Computed values

formula, symmetry, functional, volume per atom [Å³/atom]
CdHg6SeS6, Imm2, Stillinger-Weber (force field), 25.5